When the reaction SiH4(g) + Cl* → H* + SiH3Cl(g) (exchange with a surface group; the two bonds swap partners) at a surface Si atom on Cl-covered Si(001)-2×1, strained by −1.5% in its plane (2.29 nm² cell) is calculated with HSE06-D3(BJ)//r2SCAN+rVV10 (remark: not checked against measurements), the activation barrier from the adsorbed state is 1.58 eV, the TS energy vs. separated reactants is 1.40 eV and the ΔE‡_rev (adsorbed products) is 1.30 eV.

We ran ωB97M-V//r2SCAN+rVV10 with a CCSD(T) cluster correction on the reaction O-SiH(NMe2)2* + H2O + H2O → O-SiH(NMe2)(OH)* + HNMe2 + H2O (co-reactant's ligand exchange; following O-H* + SiH(NMe2)3 → O-SiH(NMe2)2* + HNMe2; the grafted Si is bonded to one O of the surface) on low-cristobalite SiO2(101) with 4.9 single silanol groups per square nanometre (cell cross-section 1.63 nm² parallel to the surface) (remark: r2SCAN+rVV10 missed its lab check on barriers) and found that its activation barrier from the adsorbed state is 1.06 eV, its TS energy vs. separated reactants is -0.18 eV, its ΔE‡_rev (adsorbed products) is 0.89 eV and its overall barrier height, largest energy difference between any state and a later, higher one, counting desorption is 1.11 eV.